Simulation summary

Task: estimate the B2GP-PLYP-D3(BJ)//ωB97X-D3(BJ) result for the gas-phase dissociative ionization e⁻ + MoClBr3 → MoBr3 + Cl⁺ + 2 e⁻ (remark: not checked against measurements).
Answer: thermochemical threshold energy at 0 K 16.47 eV

Task: estimate the RPBE result for Nb3/Ru(0001) (putative global minimum, unreacted with the surface) (remark: the same calculation in r2SCAN+rVV10 missed its lab check).
Answer: binding energy per atom against isolated adatoms (positive if bound) -0.07 eV, energy to detach one atom as an isolated adatom -0.05 eV, energy per atom relative to the bulk metal 0.07 eV and binding energy per atom against free atoms (positive if bound) 6.32 eV

Q: What does transition-state theory on HSE06-D3(BJ)//r²SCAN+rVV10 give for the reaction SiMe3(NMe2) → SiMe3* + NMe2* (opening one of the surface's Si-O bonds; SiMe3(NMe2) = (dimethylamino)trimethylsilane) on α-cristobalite SiO2(101) with 4.9 Cl per nm² (1.63 nm² cell, gas at 10 Pa) (remark: r2SCAN+rVV10 missed its lab check on sticking probabilities; with estimated vibrations)?
A: The log10 of the rate constant of the reaction from the adsorbed state in s⁻¹ (250 °C) is -18.9.

Task: estimate the r²SCAN+rVV10 result for the band of the bend of SiH bonded to two Ge and Si (2 modes per cell) at the reacting site after the step Si2H6(g) → Si2H5* + H* (at the two atoms of one dimer (bare Si and bare Si)) on clean Si0.25Ge0.75(001)-2×1 (2.5 nm² per periodic cell) (remark: not checked against measurements; this method's intensities are noisy on Si and Ge, and weak ones by twofold or more; the product may have lower forms).
Answer: infrared intensity (per cell, field normal to the surface) 0.3 km/mol